DFT results

Task: estimate the optPBE-vdW result for Pb₂CdZnSe₄ in P3m1 (remark: doubtful: it includes the strain energy of another functional's geometry).
Answer: heat of formation -0.49 eV/atom

Task: estimate the r2SCAN0 result for Mg4SnSe5 in R-3m.
Answer: theoretical VBM–CBM gap 2.27 eV

Task: estimate the HSE12s result for Cu₅Si in P6̄2m.
Answer: theoretical VBM–CBM gap 0.00 eV

Task: estimate the HSE06+D3 result for C₄H₅N₃Se in P1̄ (at 1.5 GPa) (remark: doubtful: the cell isn't fully relaxed).
Answer: theoretical VBM–CBM gap 4.44 eV

Q: What does PBEsol give for CrIr2Rh in P4/mmm?
A: The magnetic moment per atom is 0.29 μ_B/atom.

Q: What does r²SCAN give for Cs₄NiO₄ in C2/m?
A: The density is 5.146 g/cm³, the nearest-neighbor distance averaged over all atoms is 2.323 angstrom, the a-axis lattice constant is 10.26 angstrom, the unit-cell parameter b is 6.639 angstrom, the c is 6.558 angstrom and the conventional unit cell angle β is 109.0 °.

Task: estimate the EV93 result for NbV₅ in Cmmm (-1.5% biaxial strain in the (001) plane).
Answer: D(E) averaged from about 0.2 eV below to about 0.2 eV above EF 1.691 states/eV per atom

Q: What does HSE06 give for Cs₆RbKHg₄P₄ in Cm?
A: The theoretical minimum vertical band gap is 1.253 eV.